Computed values

## K6OSeS (space group P3m1), 1 + 1 superlattice
DFT-PBEsol results
direction-averaged hole mass mh (harmonic mean): 1.373 mₑ
modulus of rigidity (Hill average): 12.86 GPa
aggregate Young's modulus Y (VRH): 32.14 GPa
maximum phonon frequency at Γ (simulation cell): 311.1 cm-1
optical transition energy (median): 5.543 eV
ν (Hill average): 0.249

## MgHgCd2Se4 (space group P2221), 2 + 2 superlattice
MGGAC results
direction-averaged hole mass mh (harmonic mean): 0.445 mₑ

## Ga2Te3 (space group I41md)
WC results
direction-averaged hole mass mh (harmonic mean): 0.283 mₑ
expt.: Ga2Te3 (α, cubic, F-43m): hole mass = 0.23 m_e

## Bi2VSbO8 (space group P2/c), 2 + 2 superlattice
DFT (r2SCAN) results
direction-averaged hole mass mh (harmonic mean): 1.704 mₑ

## trigonal NaCuMnTe₂ (space group #156)
BEEF-vdW results
direction-averaged hole mass mh (harmonic mean): 0.312 mₑ
largest single-site spin moment (m_max): 4.217 Bohr magnetons

## trigonal Bi₂Se₂ICl (space group #156), 1 + 1 superlattice
DFT (LDA) results
direction-averaged hole mass mh (harmonic mean): 0.771 mₑ
modulus of rigidity (Hill average): 16.15 GPa
aggregate Young's modulus Y (VRH): 41.73 GPa
maximum phonon frequency at Γ (simulation cell): 204.8 cm-1
ν (Hill average): 0.292

## tetragonal zinc gallium sulfide (space group #111)
hybrid DFT (HSE06) results
remark: doubtful
direction-averaged hole mass mh (harmonic mean): 0.550 mₑ

## Ag2ScInS4 (space group I-4), 1 + 1 superlattice
DFT-PBEsol results
direction-averaged hole mass mh (harmonic mean): 1.997 mₑ

## trigonal ZnCd₅S₂Te₄ (space group #156)
DFT (r2SCAN) results
direction-averaged hole mass mh (harmonic mean): 0.298 mₑ

## monoclinic CsKCAs₂ (space group #8), 1 + 1 superlattice
hybrid DFT (HSE06) results
remark: doubtful
direction-averaged hole mass mh (harmonic mean): 1.160 mₑ

## monoclinic SnPbBiSbO₄Cl₂ (space group #8), 2 + 2 superlattice
DFT (LDA) results
remark: doubtful
direction-averaged hole mass mh (harmonic mean): 1.147 mₑ

## orthorhombic indium orthoniobate (space group #63)
MVS results
direction-averaged hole mass mh (harmonic mean): 1.382 mₑ

## SnPbMg2Se2Te2 (space group P3m1), 2 + 2 superlattice
DFT (r2SCAN) results
direction-averaged hole mass mh (harmonic mean): 0.737 mₑ

## monoclinic Tl₂K₂SeS (space group #14), 2 + 2 superlattice
DFT-PBEsol results
direction-averaged hole mass mh (harmonic mean): 1.962 mₑ

## orthorhombic Pb₂HfZrO₆ (space group #38), 1 + 1 superlattice
LAK results
direction-averaged hole mass mh (harmonic mean): 0.622 mₑ

## KInO2 (space group P63/mmc)
mBJ results
remark: doubtful
direction-averaged hole mass mh (harmonic mean): 2.250 mₑ

## rhombohedral NaRhSe₂ (space group #166)
DFT-PBEsol results
direction-averaged hole mass mh (harmonic mean): 1.498 mₑ
modulus of rigidity (Hill average): 27.89 GPa
aggregate Young's modulus Y (VRH): 72.05 GPa
elastic tensor component C11: 130.2 GPa
elastic tensor component C12: 44.89 GPa
elastic tensor component C13: 36.48 GPa

## rhombohedral Ca₂SiGeO₆ (space group #166), 2 + 2 superlattice
DFT (r2SCAN) results
direction-averaged hole mass mh (harmonic mean): 0.921 mₑ

## monoclinic Ag₂InGaO₄ (space group #13), 2 + 2 superlattice
mBEEF results
remark: doubtful
direction-averaged hole mass mh (harmonic mean): 0.793 mₑ

## tetragonal Sr₂MgZnP₂F₂ (space group #115), 1 + 1 superlattice
mBJ results
direction-averaged hole mass mh (harmonic mean): 0.689 mₑ
optical transition energy (median): 5.391 eV

## tetragonal magnesium selenide (space group #136)
DFT-PBEsol results
direction-averaged hole mass mh (harmonic mean): 2.904 mₑ

## trigonal MgYCuP₂ (space group #156)
MS-B86bl results
direction-averaged hole mass mh (harmonic mean): 0.264 mₑ

## rhombohedral NaLiPbGeBr₆ (space group #146)
rSCAN results
direction-averaged hole mass mh (harmonic mean): 0.872 mₑ

## trigonal GeInBiSe (space group #156)
TM results
direction-averaged hole mass mh (harmonic mean): 0.230 mₑ